Calculated properties

crystal & space group & case & functional & remark & result & observed \\
\hline
ordered RuGa0.5Al0.5 & P4/mmm, No. 123 & - & PBEsol & - & density of states within about 0.2 eV of the Fermi level 0.848 states/eV per atom; mean Fermi velocity 4.550 10⁵ m/s; shear modulus (Hill average) 111.6 GPa; Young's modulus (Hill average) 287.4 GPa; elastic constant C11 337.9 GPa; elastic constant C12 168.7 GPa & - \\
WMo & Cmmm & (100) surface, 11.0 Å film & PBEsol & - & work function 4.12 eV & - \\
H2Al2S3O & - & sheet & PBE & doubtful & electron affinity 2.93 eV & - \\
LaTaO4 & P2/c, No. 13 & (0 1 0)-oriented surface, 11.3 Å film & HSE06@PBE & - & electron affinity 1.89 eV & - \\
PdNiGe2 & - & thin film exposing the (100) face, about 9 Å thick (on the ordered crystal's own axes), with Pt for the outermost Ni & LDA & - & work function 5.05 eV & - \\
PbCrO4 & Cmmm, No. 65 & - & LDA & - & density of states within about 0.4 eV of the Fermi level 0.384 states/eV per atom; spin polarisation near the Fermi level 89.04 %; largest spin moment on one atom 1.911 μB & - \\
Ta2Ga3 & P4/m, No. 83 & (1 0 0)-oriented surface, 15.8 Å film & PBEsol & - & work function 4.05 eV & - \\
ordered Ga0.5Al0.5Sb & R3m, No. 160 & neutral Al_Ga, 28-atom cell, from the pure elements & PBE & - & formation energy -0.03 eV & - \\
Hf2CH & R-3m, No. 166 & O_C, 1 in 7 & rSCAN & doubtful: it includes the strain energy of another functional's geometry & substitution energy -2.81 eV & - \\
Ta2Nb3VN6 & P3 & - & MACE-MPA-0 (machine-learned potential) & - & formation energy -0.93 eV/atom & - \\
Si2P2O & Cmc2_1, No. 36 & (0 1 0)-oriented surface, 12.7 Å film & PBE & - & electron affinity 4.19 eV & - \\
C14 Be2Fe & P6_3/mmc, No. 194 & (10-10)-oriented surface, 10.8 Å film & PBEsol & - & mean distance to the nearest neighbour 2.142 Å; distance between the film's outermost nuclei 9.806 Å; shortest distance between two atoms 1.961 Å & - \\
BeGeAs2 & P3m1, No. 156 & (11-20)-oriented surface, 9.5 Å film & PBEsol & - & electron affinity 4.69 eV & - \\
SnGe2N4 & Cc, No. 9 & - & mBJ & - & theoretical widest gap near the Fermi level 1.979 eV; theoretical gap between filled and empty levels 1.979 eV & - \\
Ga6Se3Te2S & - & neutral Te_Se (site 1 of 2) in a sheet, 36-atom cell & PBEsol & doubtful & ionization energy 5.77 eV & - \\
As2Te3 & C2/m, No. 12 & 2D form, 3 layers & r2SCAN+D3(BJ) & - & electron affinity 4.26 eV & - \\
1T-NbS2 & - & neutral H_i, under +1% of biaxial strain in the (0001) plane, 27-atom cell & GFN1-xTB (tight binding) & doubtful: it relaxed to a cell whose proportions differ from the given one's by over 8% & density of states within about 0.4 eV of the Fermi level 0.887 states/eV per atom & - \\
CoPt3Ni2 & P4/mmm, No. 123 & - & PBEsol & - & theoretical band gap 0.00 eV & - \\
PtS2 & - & neutral S_Pt in a sheet, 36-atom cell & revPBE & - & electron affinity 4.60 eV & - \\
SnPbSeTe & P4/nmm, No. 129 & (1 0 0)-oriented surface, 8.8 Å film & HSE06 & - & theoretical band gap 1.04 eV & - \\
LiAuSn & P6_3/mmc, No. 194 & (10-10)-oriented surface, 4.1 Å film & PBE & - & work function 4.04 eV & - \\
InGaN2 & Pmn21 & (100) surface, 6.7 Å film & RPBE & - & ionization energy 5.22 eV & - \\
CsRbO6Cl2 & R3m & neutral Cl vacancy (site 1 of 2), 30-atom cell, from the pure elements & PBE+D3(BJ) & doubtful: it includes the strain energy of another functional's geometry & formation energy 1.24 eV & - \\
rhombohedral BaTiO3 & R3m & neutral Ba vacancy, under -1.6% of biaxial strain in the (0001) plane, 35-atom cell, from the pure elements & PET-OMat-S+D3(BJ) (machine-learned potential) & - & formation energy 8.92 eV & - \\
hexagonal close-packed La & - & (0001)-oriented surface, 18.2 Å film & r2SCAN+D3(BJ) & doubtful: it includes the strain energy of another functional's geometry & surface energy 0.90 J/m2 & - \\
GaAl3As3Sb & Cm & (010) surface, 6.1 Å film & PBE+D3(BJ) & doubtful: the gap is so narrow that the bands may be crossed or inverted & theoretical smallest direct gap 0.200 eV & - \\
MnP-type PtGe & Pnma & (010) surface, 5.6 Å film & WC & doubtful: it includes the strain energy of another functional's geometry & surface energy 1.49 J/m2 & - \\
GaSe & - & 2D form & PBEsol & - & mean in-plane Young's modulus of the sheet 71.11 N/m & - \\
Sn4GeCSi10 & Pm, No. 6 & - & PBEsol & doubtful: it includes the strain energy of another functional's geometry & energy of mixing from Sn2GeSi5 and Sn2CSi5 in the R3m structure 2.534 meV/atom & - \\
Ge2Sb4S3Te5 & Pm & - & LDA & doubtful: it includes the strain energy of another functional's geometry & formation energy -0.13 eV/atom & - \\
rhombohedral GeTe & - & (11-20)-oriented surface, 10.4 Å film & HSE06 & - & electron affinity 4.10 eV & GeTe (R3m): electron affinity = 4.2 eV (2e+20 carriers per cm³, from Al-Al2O3-GeTe junction, tunnelling) \\
NbC & P63/mmc & neutral H interstitial, 36-atom cell, Nb-rich & SevenNet-0 (machine-learned potential) & - & formation energy 1.18 eV & - \\